{"compound": "Bi4O4Se3", "space_group": "Amm2", "system": "(010) facet", "method": "band alignment in G0W0 (on r2SCAN's bands)", "remark": "a learned potential puts a cut that couldn't be used 0.09 J/m² lower", "one-shot GW electron affinity at the most stable facet [eV]": 3.46}
{"compound": "thortveitite-type cadmium pyrovanadate", "system": "(110) facet", "method": "G0W0 from r2SCAN, with the vacuum from r2SCAN", "one-shot GW electron affinity at the most stable facet [eV]": 3.90, "ionisation energy of the most stable surface (G₀W₀) [eV]": 8.25}